Calculated properties

VSCl (space group Cc), transition: Curie
functional: HSE06 fit to orders
mean-field estimate of the Curie point from J$_{ij}$ fitted to HSE06 spin-configuration energies: 416 K
paramagnetic Curie temperature θ$_p$ by energy-mapping analysis with HSE06: 414 K
magnon bandwidth W from a fit to HSE06 energies of magnetic configurations: 183 meV
spin stiffness D (HSE06, fit to magnetic orderings): 101 meV Å²